Calculations on a-Ge-S-Se (36 at.% S and 15 at.% Se, balance Ge) with r²SCAN+rVV10 (remark: a learned potential made the glass) yield a density of 3.984 g/cm³, a Young's modulus of 32.1 GPa, a mean coordination of 2.97, a mean bond length of 2.402 Å and a formation energy of -0.159 eV/atom. Calculations on amorphous Al79La16Ti5 oxide with r²SCAN+rVV10 (remark: a learned potential made the glass) yield a density of 3.943 g/cm³, a Young's modulus of 129 GPa, a mean coordination of the cations of 5.09, a mean bond length of 1.982 Å and a formation energy of -3.33 eV/atom.